Compound; Space group; Case; Method; Result
HfMgTi2P2; I4mm; -; PBEsol+DMFT; "largest lasting moment of a d shell in the paramagnet 0.216 μB; largest instantaneous moment of a d shell 1.653 μB; mass enhancement of the quasiparticles 1.138"
rhombohedral divanadium trioxide; -; +1% uniaxial strain along [11-20]; PBEsol+DMFT; "largest lasting moment of a d shell in the paramagnet 1.636 μB; largest instantaneous moment of a d shell 2.062 μB; mass enhancement of the quasiparticles 4.878"
Sr2CrF6; Cmce; -; PBEsol+DMFT; "largest lasting moment of a d shell in the paramagnet 3.919 μB; largest instantaneous moment of a d shell 3.949 μB"
Nb2Ir3Co3; P-6m2; on the lattice of Mo2Ir3Co3; PBEsol+DMFT; "largest lasting moment of a d shell in the paramagnet 0.315 μB; largest instantaneous moment of a d shell 1.718 μB; mass enhancement of the quasiparticles 1.476"
Ti5Pb; Cmmm; +1% biaxial strain in the (001) plane; PBEsol+DMFT; "largest lasting moment of a d shell in the paramagnet 0.650 μB; largest instantaneous moment of a d shell 1.755 μB; mass enhancement of the quasiparticles 1.393"
MoB; I41/amd; +1% uniaxial strain along [001]; PBEsol+DMFT; "largest lasting moment of a d shell in the paramagnet 0.055 μB; largest instantaneous moment of a d shell 1.718 μB; mass enhancement of the quasiparticles 1.082"
Mn4Ru3Al; Immm; -; PBEsol+DMFT; "largest lasting moment of a d shell in the paramagnet 2.382 μB; largest instantaneous moment of a d shell 2.925 μB"
Sc2MnZrO6; R3; on the lattice of Sc2MnTiO6; PBEsol+DMFT; "largest lasting moment of a d shell in the paramagnet 4.799 μB; largest instantaneous moment of a d shell 4.819 μB"
Pd3In2; P-3m1; -; PBEsol+DMFT; "largest lasting moment of a d shell in the paramagnet 0.022 μB; largest instantaneous moment of a d shell 0.664 μB; mass enhancement of the quasiparticles 1.020"
FeCo2PdN; P4/mmm; -; PBEsol+DMFT; "largest lasting moment of a d shell in the paramagnet 2.535 μB; largest instantaneous moment of a d shell 2.774 μB"
Mn2IrCo2PdGa2; P-4m2; -; PBEsol+DMFT; "largest lasting moment of a d shell in the paramagnet 3.674 μB; largest instantaneous moment of a d shell 3.816 μB"
MnFe7; I4/mmm; -; PBEsol+DMFT; "largest lasting moment of a d shell in the paramagnet 1.835 μB; largest instantaneous moment of a d shell 2.630 μB"
Y3Ni2Ag3; P-62m; -2% biaxial strain in the (0001) plane; PBEsol+DMFT; "largest lasting moment of a d shell in the paramagnet 0.033 μB; largest instantaneous moment of a d shell 0.977 μB; mass enhancement of the quasiparticles 1.060"
VMnAl2; P4/mmm; +3% biaxial strain in the (001) plane, other dimensions held; PBEsol+DMFT; "largest lasting moment of a d shell in the paramagnet 2.509 μB; largest instantaneous moment of a d shell 2.919 μB"
TiAgGa; P63/mmc; -; PBEsol+DMFT; "largest lasting moment of a d shell in the paramagnet 0.425 μB; largest instantaneous moment of a d shell 1.713 μB; mass enhancement of the quasiparticles 1.355"
MoNi3; Pmmn; +0.8% biaxial strain in the (001) plane; PBEsol+DMFT; "largest lasting moment of a d shell in the paramagnet 0.169 μB; largest instantaneous moment of a d shell 1.797 μB; mass enhancement of the quasiparticles 1.350"